Calculated properties

ωB97M-V//ωB97X-D3(BJ) run on the gas-phase dissociative electron attachment e⁻ + SbH2Cl → SbH2⁻ + Cl (remark: not checked against measurements) finished: minimum energy thermochemically required for the reaction at 0 K = 1.88 eV
r²SCAN + transition-state theory run on an O vacancy in amorphous InGaZnO4 of low density (5.53 g/cm³), 168-atom sample no. 2 (remark: a learned potential made the glass; not checked against measurements) finished: effective activation energy of defect diffusion, charge state +2, 100 to 400 °C = 1.76 eV, log10 of the pre-exponential factor of the diffusion coefficient in cm²/s, q = +2, from 100 to 400 °C = -2.7